Calculated properties

1. CdAu₂SiS₂Se₂ in C2, #5: GGA-PBEsol formation energy -0.26 eV per atom
2. Te4As3PO2 in Cm: HSE06+D3(BJ) (remark: doubtful: it includes the strain energy of another functional's geometry) formation energy -0.12 eV per atom
3. NiPtAl2 in P4/mmm: RPA@r²SCAN formation energy -0.77 eV per atom
4. CoRuVSi₃ in Pmm2, #25: HSE (remark: doubtful: it includes the strain energy of another functional's geometry) formation energy -0.35 eV per atom
5. SnMnLi₂Se₄ in I4̄, #82: GGA-PBEsol formation energy -0.69 eV per atom
6. CoAlRu in Pmm2, #25: PET-OMat-S (machine-learned potential) (remark: not the ground state) formation energy -0.32 eV per atom
7. Pb₂Se₃ in R3̄m, #166: r²SCAN+rVV10 formation energy -0.36 eV per atom
8. Mn₂GaLiO₆ in R3, #146, ferromagnetic: r²SCAN formation energy -2.08 eV per atom
9. RuTa₈ in I4/mmm, #139: PET-OMAD-S (machine-learned potential) formation energy -0.13 eV per atom
10. FeAc₂NaSe₆ in Fm3̄m, #225: r²SCAN+rVV10 formation energy -1.23 eV per atom
11. SnPb₇S₈ in Fm3̄m, #225: GGA-PBEsol formation energy -0.54 eV per atom
12. Zr3B2 in P4/mbm: r²SCAN+SOC formation energy -0.49 eV per atom
13. Mo2Sb3 in R-3c: DFT-LDA (remark: doubtful: it includes the strain energy of another functional's geometry) formation energy 0.20 eV per atom
14. pyrite-type tin dioxide in Pa3̄, #205: RPA@r²SCAN formation energy -1.84 eV per atom [observed: SnO2 (rutile, P42/mnm): formation enthalpy -138.8 kcal/mol]
15. Sn₄GaMg₃ in Pmmm, #47: SevenNet-l3i5 (machine-learned potential) formation energy -0.07 eV per atom
16. InKSe₂ in I4̄2d, #122: RPA@r²SCAN formation energy -1.03 eV per atom
17. Co₅Mo in Cmmm, #65: mBEEF (remark: doubtful: it includes the strain energy of another functional's geometry) formation energy 0.07 eV per atom
18. InAg₄ in R3̄m, #166: r²SCAN formation energy 0.03 eV per atom
19. FeCo3B4 in Pmm2: GGA-PBEsol formation energy -0.46 eV per atom
20. MnSTe in F-43m: PET-OMat-S (machine-learned potential) formation energy -0.49 eV per atom
21. ScMnSnN in P-6m2: GGA-PBEsol formation energy -0.77 eV per atom
22. Nb₂SiSe₂ in R3̄m, #166: PET-MAD-S 1.6 (machine-learned potential) (remark: doubtful: it includes the strain energy of another functional's geometry) formation energy -0.71 eV per atom
23. BiAuCa in P6₃/mmc, #194: r²SCAN+D3(BJ)-ATM formation energy -0.73 eV per atom
24. AlCo₂Zr in Pm3̄m, #221: HSE (remark: doubtful: it includes the strain energy of another functional's geometry) formation energy -0.43 eV per atom